Calculated properties

compound	space group	system	theory	remark	result
CHf2Ti2	No. 164	-	HSEsol	-	density of states within about 0.2 eV of the Fermi level 0.409 states/eV per atom; shear modulus (Hill average) 94.06 GPa; Young's modulus (Hill average) 229.8 GPa; elastic constant C11 300.1 GPa; elastic constant C12 85.41 GPa; elastic constant C13 54.06 GPa
CdIrNiZr	No. 216	-	DFT-r2SCAN	without LO-TO splitting	highest zone-center phonon 193 cm⁻¹
La3CuSnSe7	P63	-3% uniaxial strain along [11-20]	PET-MAD-S 1.6+D3(BJ) (machine-learned potential)	doubtful	volume 26 Å³ per atom
Sn2Si3	Imm2	at 4.5 GPa	rMS-RPBEl	-	density of states within about 0.2 eV of the Fermi level 0.065 states/eV per atom
Ga2NbO8Ta	No. 65	-	DFT-HSE06	-	calculated smallest direct gap 3.296 eV
Cd3HgMg2S6	No. 156	-	PET-OMat-S (machine-learned potential)	-	formation energy -0.8 eV per atom
BeCl3Rb	No. 36	-	TASK	-	hole mass (harmonic mean over directions) 2.221 m_e
Y2ScInN4	P4/mmm	-	DFT-PBEsol	-	volume 13 Å³ per atom
Ba2Mg3Ge	R-3m	-	DFT-HSE06	-	calculated band gap 0.0 eV
ClFILa	No. 160	-0.75% isotropic strain within the (0001) plane	r²SCAN+D3(BJ)	without LO-TO splitting	highest zone-center phonon 317 cm⁻¹
Pb4Se3Te	No. 44	-	evGW0@PBEsol	-	calculated band gap 1.4 eV
AgAuLaSi2	No. 22	-	DFT-HSE06	-	volume 20 Å³ per atom